According to r²SCAN+rVV10, triclinic C₁₈H₁₈AuN₆NaO₂S₆ (P1̄) has a 44 component of the elastic stiffness tensor in Voigt notation of 9.6 GPa, a 55 component of the elastic stiffness tensor in Voigt notation of 8.4 GPa, a 66 component of the elastic stiffness tensor in Voigt notation of 4.1 GPa, a 14 component of the elastic stiffness tensor in Voigt notation of -2.3 GPa, a 15 component of the elastic stiffness tensor in Voigt notation of 1.3 GPa and a 16 component of the elastic stiffness tensor in Voigt notation of -0.9 GPa. At the r²SCAN level, SrYCuSe2S (Cmcm) shows an energy separation between the two highest valence bands of 0.00 eV. According to r²SCAN, KH2C10O8S4 (P-1) has a 45 component of the elastic stiffness tensor in Voigt notation of 3.2 GPa, a 46 component of the elastic stiffness tensor in Voigt notation of -1.1 GPa and a 56 component of the elastic stiffness tensor in Voigt notation of -0.6 GPa. According to r²SCAN+U, monoclinic VK₃F₆ (C2/m) has a convex hull distance ΔE_hull of 5 meV per atom and a calculated density of 2.83 g cm⁻³. At the r²SCAN level, hexagonal Zn₆Au₆Hf (P6/mmm) shows a density of electronic states at εF of 0.21 per eV per atom. According to HSE, monoclinic ZrBaBr₆ (C2/m) has a theoretical direct band gap of 3.74 eV and a theoretical band gap including spin-orbit coupling of 3.49 eV. According to r²SCAN, TiNi4Cu (F-43m) has a real permittivity ε′ at 633 nm of -10 and an imaginary permittivity ε″ at 633 nm of 23. According to r²SCAN, RbH5P2O8 (C2/c) has a mean Bader effective charge QB of Rb of 0.92 e, a mean Bader effective charge QB of H of 0.67 e, a mean Bader effective charge QB of P of 3.88 e and a mean Bader effective charge QB of O of -1.50 e. At the r²SCAN+rVV10 level, K2NdTbSe4 (P2/m) (remark: 4f levels left out) shows a convex hull distance ΔE_hull of 3 meV per atom and a calculated density of 4.89 g cm⁻³. According to r²SCAN, cubic IrMgY₄ (F4̄3m) has a DOS at the Fermi level (SOC included) of 0.96 per eV per atom and a cohesive energy including spin-orbit coupling of 4.51 eV/atom. According to r²SCAN+rVV10, La8Sb5Se (I-4) has a ρλ along the worst axis of 31.9 ×10⁻¹⁶ Ω m². At the r²SCAN+U+rVV10 level, rhombohedral cesium hexabromotungstate(V) (R3m) shows a hole eff. mass (ab plane) of 3.5 m₀ and an effective hole mass along the crystallographic c axis of 4.9 m₀. According to r²SCAN, monoclinic Ru₂LiNa₃O₆ (C2/m) has an electron effective mass along b of 9.4 m₀, a conduction-band effective mass at 12° from the normal to the (001) plane of 11 m₀ and an electron effective mass in a direction tilted 12 degrees from the a axis of 32 m₀. According to HSE, rhombohedral Y₃La₅Sb₈ (R3̄m) has a theoretical band gap including spin-orbit coupling of 0.00 eV. According to r²SCAN+U, NaNi2(SeO4)2(OH)·H2O (Cm) has a convex hull distance ΔE_hull of 0.0 meV per atom and a calculated density of 4.05 g cm⁻³. According to r²SCAN, V2GaN (R-3m) has a R(450 nm) of 50 %, a R(550 nm) of 50 %, a R(633 nm) of 57 % and a R(650 nm) of 57 %. At the r²SCAN level, trigonal RuEuTeO₆ (P3̄1c) shows a theoretical band gap including spin-orbit coupling of 0.00 eV. According to r²SCAN+rVV10 shifted to the HSE06 gap, orthorhombic ZnCa₂Sb₂ (Cmc2₁) has an index of refraction along a at a wavelength of 589 nm of 4.19, a b-axis refractive index at 589 nm of 4.12 and a n (E ∥ c, λ = 589 nm) of 3.93. At the r²SCAN+rVV10 level, KHg2InS4 (I222) shows a m*_DOS (electrons) of 0.32 m₀, a NC (300 K) of 4.5e+18 cm^-3, a splitting between the lowest and second-lowest conduction bands of 2.12 eV, a mh* of 2.0 m₀, a hole DOS effective mass of 4.7 m₀ and a Nv at 300 K of 2.5e+20 cm^-3. According to r²SCAN+rVV10, Nb3WTe6Se2 (Imm2) has a mean Bader effective charge QB of Nb of 1.21 e, a mean Bader effective charge QB of W of 1.03 e, a mean Bader effective charge QB of Te of -0.54 e and a mean Bader effective charge QB of Se of -0.71 e. According to r²SCAN, triclinic AlNiZr₂ (P1̄) has an incompressibility of 124 GPa. At the HSE level, orthorhombic HfScLiO₄ (Imma) shows a theoretical band gap of 5.48 eV. According to r²SCAN, PbBiO2I (I4mm) has a theoretical band gap of 2.20 eV. In the lab, PbBiO2I (I4/mmm) shows a band gap of 1.9 eV. According to r²SCAN+rVV10, orthorhombic Zn₃Fr₂S₄ (Ibam) has a theoretical band gap of 3.15 eV.